First-principles data

r2SCAN predicts that tetragonal ordered SrI0.5Br1.5 in No. 115 has a directional harmonic mean hole mass ⟨1/m_h*⟩⁻¹ of 0.821 m0.